At the DFT-r2SCAN level, rhombohedral LaBi3Sn3Se3S9 (R3c) shows a shear modulus of 17 GPa and a Young's modulus of 44 GPa. At the DFT-r2SCAN level, a (10-17) slab of rhombohedral Nb2CN (R-3m) shows a WF of 3.6 eV. At the DFT-r2SCAN level, trigonal Ag3Be8Ga2AlO14 (P-3m1) (temperature: 300) shows a Tr(κL)/3 of the isotopically pure material at 300 K (BTE, r2SCAN functional) of 39.21 W/(m K), a four-phonon contribution to the total scattering rate of heat-carrying phonons at 300 K (BTE, r2SCAN) of 5.8 % and a phonon mean free path at 50% cumulative lattice thermal conductivity at 300 K (BTE, r2SCAN) of 29.0 nm. At the DFT-PBEsol level, a (11-20) slab of hexagonal LaPd2Cd3 (P6/mmm) shows a γ_surf of 1.0 J m-2.